DFT results

c-BAs, point defect $\mathrm{N_{i}}$, charge +1
functional: r²SCAN
distance from N to B (the nearest B): 1.38 Å
distance from N to As (the 2 nearest As): 1.86 Å